Q: What does ωB97M-V/SMD//B3LYP-D4 give for the aqueous oxidation of the Si-Si bond of SiH(SiH3)2-SiH3 (a cluster model of silicon) by H2O2 (2 further explicit waters, etchant at 1 mol/L, multistep oxidation) (remark: this method missed its lab check; the change with temperature is unreliable)?
A: The maximum Gibbs energy rise from the reactants or any minimum to a later transition state at 80 °C is 139.7 kJ mol⁻¹ and the log10 of the Eyring rate constant per bond (s⁻¹) at 80 °C and 1 M etchant is -7.8.

Q: What does ωB97M-V/SMD//B3LYP-D4 give for the reaction of the HF2⁻ anion with Y(OH)2(H2O)–OY(OH)2(H2O) (model compound for Y2O3) that cleaves the Y–O linkage in water (3 further explicit waters, etchant at 1 mol/L, a path on which the metal first binds the new group) (remark: this method missed its lab check; the change with temperature is unreliable; the metal has fewer neighbors than in many solids, so may react far more easily than its film; the metal may hold too few waters; ωB97M-V's barriers on metals are below measured ones; forms with a further bridge, which can be much lower, were left out)?
A: The maximum Gibbs energy rise from the reactants or any minimum to a later transition state at 80 °C is 40.7 kJ mol⁻¹ and the log10 of the Eyring rate constant per bond (s⁻¹) at 80 °C and 1 M etchant is 6.8.

Q: What does ωB97M-V/SMD//B3LYP-D4 give for H3PO4-promoted Si–O bond cleavage by water in the aluminum silicate cluster SiF3-OAl(OH)2(H2O) in aqueous solution (3 further explicit waters, etchant at 1 mol/L, associative path) (remark: this method missed its lab check; the change with temperature is unreliable; the metal has fewer neighbors than in many solids, so may react far more easily than its film; the metal may hold too few waters; forms with a further bridge, which can be much lower, were left out)?
A: The maximum Gibbs energy rise from the reactants or any minimum to a later transition state at 80 °C is 47.3 kJ mol⁻¹, the log10 of the Eyring rate constant per bond (s⁻¹) at 80 °C and 1 M etchant is 5.9, the maximum Gibbs energy rise from the reactants or any minimum to a later transition state at 160 °C is 50.4 kJ mol⁻¹ and the log10 of the Eyring rate constant per bond (s⁻¹) at 160 °C and 1 M etchant is 6.9.

Task: estimate the ωB97M-V/SMD//B3LYP-D4 result for oxidation in aqueous solution of the Si-Si bond in SiF2-Si on an edge of a ten-silicon-atom cage capped with H, mimicking a (100) face, by CH3C(O)OOH together with HF (3 further explicit waters, etchant at 1 mol/L, its parts already together, multistep oxidation) (remark: this method missed its lab check; the change with temperature is unreliable).
Answer: maximum Gibbs energy rise from the reactants or any minimum to a later transition state at 80 °C 69.6 kJ mol⁻¹ and log10 of the per-bond transition state theory rate in s⁻¹ at 80 °C with 1 M preformed etchant complex 2.6

Q: What does ωB97M-V/SMD//B3LYP-D4 give for In–O bond cleavage in In(OH)2(H2O)-OIn(OH)2(H2O) (a cluster model of In2O3) by F⁻ in aqueous solution (3 further explicit waters, etchant at 1 mol/L, a path on which the metal first binds the new group) (remark: this method missed its lab check; the change with temperature is unreliable; the metal has fewer neighbors than in many solids, so may react far more easily than its film; the metal may hold too few waters; ωB97M-V's barriers on metals are below measured ones; forms with a further bridge, which can be much lower, were left out)?
A: The maximum Gibbs energy rise from the reactants or any minimum to a later transition state at 80 °C is 39.2 kJ mol⁻¹ and the log10 of the Eyring rate constant per bond (s⁻¹) at 80 °C and 1 M etchant is 7.1.

Q: What does ωB97M-V/SMD//B3LYP-D4 give for the aqueous cleavage of the Si-N bond of Si(OH)2F-NHSiH3 (a cluster model of silicon nitride) by HF with HCl (3 further explicit waters, etchant at 1 mol/L, its parts already together, associative path) (remark: this method missed its lab check; the change with temperature is unreliable; ωB97M-V's Si-N barriers are far below those from measured etch rates)?
A: The maximum Gibbs energy rise from the reactants or any minimum to a later transition state at 80 °C is 40.4 kJ mol⁻¹ and the log10 of the per-bond transition state theory rate in s⁻¹ at 80 °C with 1 M preformed etchant complex is 6.9.

Task: estimate the ωB97M-V/SMD//B3LYP-D4 result for the Ge-Ge bond oxidation of Ge(GeH3)2(OH)-GeH3 (germanium cluster model) by H2O2 with HCl in aqueous solution (3 further explicit waters, etchant at 1 mol/L, its parts already together, one-step oxidation) (remark: this method missed its lab check; the change with temperature is unreliable; ωB97M-V's barriers for Ge and SiGe are far above those from measured etch rates).
Answer: maximum Gibbs energy rise from the reactants or any minimum to a later transition state at 80 °C 139.0 kJ mol⁻¹ and log10 of the per-bond transition state theory rate in s⁻¹ at 80 °C with 1 M preformed etchant complex -7.7

Task: estimate the ωB97M-V/SMD//B3LYP-D4 result for the aqueous cleavage of the Si-N bond of Si(OH)2F-NHSiH3 (a cluster model of silicon nitride) by H2F3⁻ (3 further explicit waters, etchant at 1 mol/L, associative path) (remark: this method missed its lab check; the change with temperature is unreliable; ωB97M-V's Si-N barriers are far below those from measured etch rates).
Answer: maximum Gibbs energy rise from the reactants or any minimum to a later transition state at 80 °C 51.8 kJ mol⁻¹ and log10 of the Eyring rate constant per bond (s⁻¹) at 80 °C and 1 M etchant 5.2

Task: estimate the ωB97M-V/SMD//B3LYP-D4 result for the acid-hydrolytic rupture of the Si–N linkage of Si(NH2)2(OH)-NHSiH3 (a molecular model of silicon nitride) by H3O⁺ in aqueous media (6 further explicit waters, etchant at 1 mol/L, associative path) (remark: this method missed its lab check; the change with temperature is unreliable; probably overstates the barrier, as another protonated group would leave first; ωB97M-V's Si-N barriers are far below those from measured etch rates).
Answer: maximum Gibbs energy rise from the reactants or any minimum to a later transition state at 80 °C 71.0 kJ mol⁻¹, log10 of the Eyring rate constant per bond (s⁻¹) at 80 °C and 1 M etchant 2.4, maximum Gibbs energy rise from the reactants or any minimum to a later transition state at 160 °C 73.0 kJ mol⁻¹ and log10 of the Eyring rate constant per bond (s⁻¹) at 160 °C and 1 M etchant 4.2

Q: What does ωB97M-V/SMD//B3LYP-D4 give for the aqueous cleavage of the Si-C bond of SiF3-CH2SiH3 (a cluster model of SiC or SiCO) by water (helped by ethylenediamine) (3 further explicit waters, etchant at 1 mol/L, associative path) (remark: this method missed its lab check; the change with temperature is unreliable)?
A: The maximum Gibbs energy rise from the reactants or any minimum to a later transition state at 80 °C is 135.4 kJ mol⁻¹ and the log10 of the Eyring rate constant per bond (s⁻¹) at 80 °C and 1 M etchant is -7.2.

Q: What does ωB97M-V/SMD//B3LYP-D4 give for the reaction of the OH⁻ anion with ScCl2(H2O)–OSc(OH)2(H2O) (model compound for Sc2O3) that cleaves the Sc–O linkage in water (3 further explicit waters, etchant at 1 mol/L, hydrolysis) (remark: this method missed its lab check; the change with temperature is unreliable; the metal has fewer neighbors than in many solids, so may react far more easily than its film; the metal may hold too few waters; ωB97M-V's barriers on metals are below measured ones; forms with a further bridge, which can be much lower, were left out)?
A: The maximum Gibbs energy rise from the reactants or any minimum to a later transition state at 80 °C is 55.8 kJ mol⁻¹ and the log10 of the Eyring rate constant per bond (s⁻¹) at 80 °C and 1 M etchant is 4.6.

Task: estimate the ωB97M-V/SMD//B3LYP-D4 result for the aqueous cleavage of the Si-Si bond of SiF2-Si on an edge of a ten-atom cage cut from silicon and capped with H, as on a (100) face (a cluster model of silicon) by NH2O⁻ (3 further explicit waters, etchant at 1 mol/L, associative path) (remark: this method missed its lab check; the change with temperature is unreliable).
Answer: maximum Gibbs energy rise from the reactants or any minimum to a later transition state at 80 °C 35.1 kJ mol⁻¹ and log10 of the Eyring rate constant per bond (s⁻¹) at 80 °C and 1 M etchant 7.7